Calculated properties

titanium digermanide [I4/mmm, No. 139], cell parameters taken from MoGe2; DFT (LDA); theoretical VBM–CBM gap: 0.0 eV; vs observed: unstrained TiGe2 (Fddd): band gap 0 eV (metallic, no gap)
Cs2SnF2Br4 [C2/m]; B3PW91; theoretical VBM–CBM gap: 4.1 eV
MoNb3As6 [Cm, No. 8], at a pressure of 9 GPa; DFT-HSE06; theoretical VBM–CBM gap: 0.0 eV
InNiY [P6_3/mmc, No. 194]; DFT-PBEsol; theoretical VBM–CBM gap: 0.0 eV
Mg4IrPtAl2 [P-6m2], at 2 GPa; WC; theoretical VBM–CBM gap: 0.0 eV
Pb2SnTeO4Br2 [Amm2, No. 38]; r2SCANh; theoretical VBM–CBM gap: 2.3 eV
In3PAsSb [P3m1, No. 156]; B3LYP (remark: doubtful: the run may have ended in a false, metastable or unconverged electronic or spin state); theoretical VBM–CBM gap: 0.0 eV
Co4Pd5PtNi2 [P1], P1 order with 25% unlike pairs; r2SCAN+rVV10; theoretical VBM–CBM gap: 0.0 eV
uranyl fluoride [R-3m, No. 166]; DD-RSH-CAM; theoretical VBM–CBM gap: 8.7 eV
SiH2F2 [C2/c, No. 15]; evGW0@r2SCAN; theoretical VBM–CBM gap: 11.2 eV
Ga2In4P5As [P3m1, No. 156], under uniaxial strain of +3% in the [1-100] direction; evGW0@r2SCAN; theoretical VBM–CBM gap: 0.8 eV
CoC4N2H4I2 [Cmmm, No. 65]; r2SCAN+rVV10 (remark: doubtful: so small a gap may close between the k-points); theoretical VBM–CBM gap: 0.0 eV
tungsten trisulfide [Pbcn, No. 60], at a pressure of 0.5 GPa; DD-r2SCANH (remark: doubtful: the step to a band edge, which was taken from another method's bands, may not hold here); theoretical VBM–CBM gap: 1.3 eV
Pt2SnS4Se2 [P3m1, No. 156], -0.75% equibiaxial strain in (0001); r2SCANh; theoretical VBM–CBM gap: 1.5 eV
Sn2SrBa2O7 [I4/mmm, No. 139], at a pressure of 5 GPa; DFT-HSE06; theoretical VBM–CBM gap: 4.1 eV
ZrTeS2 [Pm, No. 6], +2% equibiaxial strain in (001); HSE06+D3(BJ); theoretical VBM–CBM gap: 0.8 eV